First-principles data

Calculations on AuPF6 [C2/c] with r2SCAN meta-GGA (remark: doubtful: it relaxed to a cell whose proportions differ from the given one's by over 8%) yield an energy of formation of -2.14 eV/atom.
When Ni5Si2 (P321) is measured, the formation enthalpy is -302 kJ/mol (298 K). With DFT (PBEsol), we obtain for Ni5Si2 [C2/c] (remark: doubtful: it relaxed to a cell whose proportions differ from the given one's by over 8%) an energy of formation of -0.52 eV/atom.
With DFT (PBEsol), we obtain for Sc2SbSe [No. 59] an energy of formation of -1.32 eV/atom.
With BEEF-vdW, we obtain for Ta2Sb2SO [No. 2] (remark: doubtful: it includes the strain energy of another functional's geometry) an energy of formation of -0.64 eV/atom.